Crystal & Case & Method & Remark & E_seg,min (from a substitutional site in bulk NiAl, negative if bound) [eV] \\
\hline
S on the Al sublattice at the Σ7 (321)[-111] symmetric tilt GB of CsCl-ordered NiAl & 0.92 nm² per solute atom & r²SCAN & not checked against measurements & -1.24 \\